Calculated properties

We ran PET-OMat-S (machine-learned potential) on MoGeSi (space group P4/mmm) and found that its cell volume per atom is 14.4 Å^3/atom.